| compound | space group | method | remark | result |
|---|---|---|---|---|
| FeNi5B4 | C2/m, No. 12 | PBEsol | - | average distance from Fe to its 4 nearest neighbors 2.028 angstrom; average distance from Ni to its 4 nearest neighbors 2.129 angstrom |
| FeCuSb2Te2 | Pmc21, No. 26 | PBEsol | not the ground state | average distance from Fe to its 4 nearest neighbors 2.492 angstrom |